Simulation summary

We ran harmonic transition-state theory on rev-vdW-DF2 on the reaction CHCHO* + O* → CHCO* + OH* on the Ir(100) surface (remark: this method missed its lab check on barriers; a much lower path may exist) and found that its log10 of the forward rate constant in s⁻¹ (200 °C, per site at unit coverages) is 0.0, its log10 of the forward rate constant in s⁻¹ (300 °C, per site at unit coverages) is 2.5, its log10 of the forward rate constant in s⁻¹ (400 °C, per site at unit coverages) is 4.2 and its log10 of the backward rate constant in s⁻¹ (300 °C, per site at unit coverages) is -0.6.
We ran harmonic transition-state theory on RPBE//rev-vdW-DF2 on the reaction Co(Me-amd)2* → Co(Me-amd)* + Me-amd* on Si-terminated CoSi2(111) precovered with 8.1 H per nm² (1.49 nm² cell, Me-amd: N,N'-dimethylacetamidinate) (remark: it may split as it lands; the layer has a lower arrangement that the search missed; the saddle has no imaginary mode on a rigid slab; may be too fast, as any rise to the separated fragments isn't counted) and found that its log10 of the forward rate constant in s⁻¹ (200 °C) is 5.8, its log10 of the forward rate constant in s⁻¹ (300 °C) is 6.9 and its log10 of the forward rate constant in s⁻¹ (400 °C) is 7.6.
When the reaction BH3* → BH2* + H* on Mo(321) precovered with 6.3 I per nm² (1.11 nm² cell) is calculated with harmonic transition-state theory on r2SCAN+rVV10//rev-vdW-DF2 (remark: the same calculation in rev-vdW-DF2 missed its lab check on clean surfaces' barriers), the log10 of the forward rate constant in s⁻¹ (200 °C) is 11.6, the log10 of the forward rate constant in s⁻¹ (300 °C) is 11.9, the log10 of the forward rate constant in s⁻¹ (400 °C) is 12.1 and the log10 of the backward rate constant in s⁻¹ (300 °C, per site at unit coverages) is 6.1.
We ran harmonic transition-state theory on RPBE//rev-vdW-DF2 on CH3CH(CH3)OH(ads) → CH3C(CH3)OH(ads) + H(ads) on MeCp-covered Ru(0001) (1.9 MeCp/nm²) (1.59 nm² cell) (remark: may be too fast, as any rise to the separated fragments isn't counted; the reactant is unbound in this method, so this means little) and found that its log10 of the forward rate constant in s⁻¹ (200 °C) is 0.0, its log10 of the forward rate constant in s⁻¹ (300 °C) is 2.2 and its log10 of the forward rate constant in s⁻¹ (400 °C) is 3.8.
We ran harmonic transition-state theory on RPBE//rev-vdW-DF2 on the reaction Rh(MeCp)(chd)* → Rh(chd)* + (MeCp)* on Rh(111) precovered with 7.6 CO per nm² (1.57 nm² cell, chd: 1,3-cyclohexadiene) (remark: the saddle is mainly another motion than the bond's breaking; may be too fast, as any rise to the separated fragments isn't counted; the reactant is unbound in this method, so this means little) and found that its log10 of the forward rate constant in s⁻¹ (200 °C) is 6.9, its log10 of the forward rate constant in s⁻¹ (300 °C) is 7.8 and its log10 of the forward rate constant in s⁻¹ (400 °C) is 8.5.
We ran harmonic transition-state theory on r2SCAN+rVV10//rev-vdW-DF2 on the reaction NH* + O* → OH* + N* on Si/Ti-terminated C54-TiSi2(131) (axes a < b < c) (remark: the same calculation in rev-vdW-DF2 missed its lab check on barriers) and found that its log10 of the forward rate constant in s⁻¹ (200 °C, per site at unit coverages) is -8.3, its log10 of the forward rate constant in s⁻¹ (300 °C, per site at unit coverages) is -4.5, its log10 of the forward rate constant in s⁻¹ (400 °C, per site at unit coverages) is -1.9 and its log10 of the backward rate constant in s⁻¹ (300 °C, per site at unit coverages) is 2.6.
We ran harmonic transition-state theory on r2SCAN+rVV10//rev-vdW-DF2 on SiHCl3* → SiHCl2* + Cl* over Ni/Si-terminated NiSi(111) carrying 1.9 dmap/nm² (1.54 nm² cell, dmap: 1-dimethylamino-2-propoxide) (remark: the same calculation in rev-vdW-DF2 missed its lab check on clean surfaces' barriers; the layer has a lower arrangement that the search missed; the saddle is mainly another motion than the bond's breaking) and found that its log10 of the forward rate constant in s⁻¹ (200 °C) is 6.8, its log10 of the forward rate constant in s⁻¹ (300 °C) is 7.6, its log10 of the forward rate constant in s⁻¹ (400 °C) is 8.2 and its log10 of the backward rate constant in s⁻¹ (300 °C, per site at unit coverages) is -7.3.
We ran harmonic transition-state theory on r2SCAN+rVV10//rev-vdW-DF2 on the reaction HfCp(NH)Cl2* → HfCp(NH)Cl* + Cl* on Hf/N-terminated HfN(100) (remark: the same calculation in rev-vdW-DF2 missed its lab check on barriers) and found that its log10 of the forward rate constant in s⁻¹ (200 °C) is 11.4, its log10 of the forward rate constant in s⁻¹ (300 °C) is 11.6, its log10 of the forward rate constant in s⁻¹ (400 °C) is 11.7 and its log10 of the backward rate constant in s⁻¹ (300 °C, per site at unit coverages) is 8.8.
We ran harmonic transition-state theory on r2SCAN+rVV10//rev-vdW-DF2 on Al(CH3CH(CH2)CH3)(acac)* → Al(acac)* + CH3CH(CH2)CH3* on the Al/Ru-terminated RuAl(110) surface (acac: acetylacetonate) (remark: the same calculation in rev-vdW-DF2 missed its lab check on barriers; the slab's lower magnetic state isn't used) and found that its log10 of the forward rate constant in s⁻¹ (200 °C) is 1.5, its log10 of the forward rate constant in s⁻¹ (300 °C) is 3.8, its log10 of the forward rate constant in s⁻¹ (400 °C) is 5.4 and its log10 of the backward rate constant in s⁻¹ (300 °C, per site at unit coverages) is 4.1.
When the reaction TaH(NH3)Cp2* → TaH(NH2)Cp2* + H* on N-terminated ε-TaN(10-11) is calculated with harmonic transition-state theory on r2SCAN+rVV10//rev-vdW-DF2 (remark: the same calculation in rev-vdW-DF2 missed its lab check on barriers; an adsorbate's ring lies on the surface, and has nearly left its metal), the log10 of the forward rate constant in s⁻¹ (200 °C) is 7.8, the log10 of the forward rate constant in s⁻¹ (300 °C) is 8.6, the log10 of the forward rate constant in s⁻¹ (400 °C) is 9.2 and the log10 of the backward rate constant in s⁻¹ (300 °C, per site at unit coverages) is -6.0.
When the C2H4* → CH2CH* + H* step on a η2-CuAl(001) slab with Al/Cu termination, Miller indices referred to axes b < c < a is calculated with harmonic transition-state theory on RPBE//rev-vdW-DF2, the log10 of the forward rate constant in s⁻¹ (200 °C) is -0.5, the log10 of the forward rate constant in s⁻¹ (300 °C) is 1.9, the log10 of the forward rate constant in s⁻¹ (400 °C) is 3.6, the log10 of the backward rate constant in s⁻¹ (300 °C, per site at unit coverages) is 8.9 and the log10 of the reaction probability per collision from the gas (300 °C) is -8.1.
We ran harmonic transition-state theory on r2SCAN+rVV10//rev-vdW-DF2 on the dissociation step Mo(NH3)I2(ad) → MoI2(ad) + NH3(ad) on β-Mo2N(001) with mixed Mo/N termination (remark: the same calculation in rev-vdW-DF2 missed its lab check on barriers; the barrier may be far too high, as the path may not begin at the reactant's lowest pose) and found that its log10 of the forward rate constant in s⁻¹ (200 °C) is 6.3, its log10 of the forward rate constant in s⁻¹ (300 °C) is 7.6 and its log10 of the forward rate constant in s⁻¹ (400 °C) is 8.5.
We ran harmonic transition-state theory on r2SCAN+rVV10//rev-vdW-DF2 on the reaction Si2Cl6* → 2 SiCl3* on Co/Si-terminated CoSi(100) precovered with 3.4 PF3 per nm² (1.17 nm² cell) (remark: the same calculation in rev-vdW-DF2 missed its lab check on clean surfaces' barriers; the barrier may be far too high, as the path may not begin at the reactant's lowest pose; the slab's lower magnetic state isn't used; may be too fast, as any rise to the separated fragments isn't counted; further bonds break past the saddle) and found that its log10 of the forward rate constant in s⁻¹ (200 °C) is -8.7, its log10 of the forward rate constant in s⁻¹ (300 °C) is -5.0, its log10 of the forward rate constant in s⁻¹ (400 °C) is -2.4 and its log10 of the reaction probability per collision from the gas (300 °C, if the layer doesn't block it) is -12.9.
We ran harmonic transition-state theory on rev-vdW-DF2 on the reaction Ni(cyclo[C(CHCH3)CHCHCHCH])(EtCp)* → Ni(EtCp)* + cyclo[C(CHCH3)CHCHCHCH]* on Al-terminated NiAl(100) (remark: this method missed its lab check on barriers; a bond is so stretched that an adsorbate may be little more than its pieces) and found that its log10 of the forward rate constant in s⁻¹ (200 °C) is 5.0, its log10 of the forward rate constant in s⁻¹ (300 °C) is 6.2 and its log10 of the forward rate constant in s⁻¹ (400 °C) is 7.1.
We ran harmonic transition-state theory on rev-vdW-DF2 on the splitting of surface-bound SiH3Cl into adsorbed SiH3 and one chlorine adatom on the silicon-terminated (112) face of tetragonal MoSi2 precovered with 5.6 iodine atoms per square nanometer (1.24 nm² cell) (remark: this method missed its lab check on clean surfaces' barriers; the surface itself rearranges; the barrier may be too high, as the path starts above the reactants' lowest state; the layer rearranges into a higher form than its reference, and a lower one may exist; the search may have missed a lower arrangement of the layer) and found that its log10 of the forward rate constant in s⁻¹ (200 °C) is -4.2, its log10 of the forward rate constant in s⁻¹ (300 °C) is -1.6, its log10 of the forward rate constant in s⁻¹ (400 °C) is 0.3 and its log10 of the backward rate constant in s⁻¹ (300 °C, per site at unit coverages) is 2.0.
We ran harmonic transition-state theory on optB88-vdW//rev-vdW-DF2 on the reaction CH3Cl* → CH3* + Cl* on Al/Cu-terminated θ-CuAl2(101) (remark: the same calculation in rev-vdW-DF2 missed its lab check on barriers) and found that its log10 of the forward rate constant in s⁻¹ (200 °C) is 5.9, its log10 of the forward rate constant in s⁻¹ (300 °C) is 7.0, its log10 of the forward rate constant in s⁻¹ (400 °C) is 7.7, its log10 of the backward rate constant in s⁻¹ (300 °C, per site at unit coverages) is -9.2 and its log10 of the reaction probability per collision from the gas (300 °C) is -4.8.
We ran harmonic transition-state theory on r2SCAN+rVV10//rev-vdW-DF2 on the reaction Ni(Me-amd)* → Ni* + Me-amd* on Si-terminated NiSi2(111) precovered with 5.2 Cl per nm² (1.15 nm² cell, Me-amd: N,N'-dimethylacetamidinate) (remark: the same calculation in rev-vdW-DF2 missed its lab check on clean surfaces' barriers) and found that its log10 of the forward rate constant in s⁻¹ (200 °C) is -5.4, its log10 of the forward rate constant in s⁻¹ (300 °C) is -2.2, its log10 of the forward rate constant in s⁻¹ (400 °C) is 0.0 and its log10 of the backward rate constant in s⁻¹ (300 °C, per site at unit coverages) is -3.9.
We ran harmonic transition-state theory on RPBE//rev-vdW-DF2 on the reaction Ti(N(CH3)2)2Cl2* + SiH3* → Ti(N(CH3)2)2Cl* + SiH3Cl* on Si/Ti-terminated Ti5Si3(0001) (remark: the program warned about an electronic state; the barrier may be too low, as DFT didn't follow the whole path; the barrier may be far too high, as the path may not begin at the reactant's lowest pose) and found that its log10 of the forward rate constant in s⁻¹ (200 °C, per site at unit coverages) is 2.6, its log10 of the forward rate constant in s⁻¹ (300 °C, per site at unit coverages) is 4.4, its log10 of the forward rate constant in s⁻¹ (400 °C, per site at unit coverages) is 5.7 and its log10 of the backward rate constant in s⁻¹ (300 °C, per site at unit coverages) is 4.2.